Simulation summary

CaTeF6 (R3m); r2SCAN0; computed band gap E_g: 7.64 eV